First-principles data

KNb13O33 (Pmmm, no. 47) by r²SCAN => net spin moment 0.0 μB per atom
Hf4SbTe (P4/nmm, no. 129) by r²SCAN => net spin moment 0.0 μB per atom
hexagonal gallium telluride (P6_3/mmc, no. 194) by HSE06+D3 => net spin moment 0.0 μB per atom
Sc4P3 (I4/mmm) by r²SCAN => net spin moment 0.0 μB per atom
ScZrInB3 (P-3m1) by r²SCAN => net spin moment 0.0 μB per atom
Ni3Ru2Al6 (P-3m1, no. 164) by r²SCAN => net spin moment 0.0 μB per atom
La4Si2TeS (R-3m) by r2SCAN+rVV10 => net spin moment 0.0 μB per atom
PtGaSi (R-3m, no. 166) by r²SCAN => net spin moment 0.0 μB per atom